Zr₂Ni₂In in P4/mbm, (100) slab, outermost layer Zr, subsurface Ni | r²SCAN | surface energy 2.07 J m-2
β-Si₃N₄ in P6₃/m, (112̄0) slab, outermost layer half a plane of N, subsurface Si | r²SCAN | surface energy 2.17 J m-2; vs measured: Si3N4 (phase not stated): mean surface energy = 1.8 J/m² (powder, clean, not oxidised)
ScAlO₃ perovskite in Pnma, (121) slab, outermost layer O, subsurface 2 O, O and O | r²SCAN | surface energy 1.67 J m-2
Tl2Te3 in C2/c, (10-1) surface, ending in Te over Tl | r2SCAN+rVV10 | surface energy 0.30 J m-2